Simulation summary

According to DFT-PBEsol, the band of the Si-O stretch of O bonded to Mo and Si (one mode per cell) at the reacting site after the step O-MoOCl3* + H2O → O-MoOCl2(OH)* + HCl (earlier: MoOCl4 binds at O-H and loses Cl as HCl) on α-cristobalite SiO2(101) slab bearing 4.9 single silanols (≡Si-OH) per square nanometer of surface (1.6 nm² surface cell) (remark: not checked against measurements; the product may have lower forms; rough, from few k-points) has a sum of the two in-plane components of the infrared intensity per cell of 240 km/mol.
At the r2SCAN+rVV10 level, the band of the antisymmetric Si-C stretch of C bonded to four Si (mixed with the bend of SiH bonded to C and two Si; skeletal bend at C bonded to four Si; one mode per cell) at the reacting site after the step SiH2Cl2(g) → SiHCl2* + H* (at the two atoms of one dimer (bare Si and bare C)) on Si(001)-2×1 surface without adsorbates (2.4 nm² surface cell) (remark: not checked against measurements; the product may have lower forms; less sure, as it couples to atoms that were held) shows a surface-normal component of the infrared intensity per cell of 0.0 km/mol.
At the DFT-PBEsol level, the band of the umbrella of CH3 bonded to three Mo (mixed with the antisymmetric deformation of CH3 bonded to three Mo; one mode per cell) at the reacting site before the step Me* → CH2* + H* (earlier: Me is adsorbed alone) on pristine Mo(110) slab (1.1 nm² surface cell) (remark: not checked against measurements) shows a surface-normal component of the infrared intensity per cell of 6.1 km/mol.
According to DFT-PBEsol, the band of the Si-N stretch of NH2 bonded to Si (3 modes per cell) at the reacting site before the step N-H* + Hf(NMe2)4 → N-Hf(NMe2)3* + HNMe2 on amorphous Si3N4 slab bearing 4.3 NH2 and 4.3 NH per square nanometer of surface (1.2 nm² surface cell) (remark: not checked against measurements; one small patch, and a learned potential made the glass; rough, from few k-points) has a sum of the two in-plane components of the infrared intensity per cell of 96 km/mol.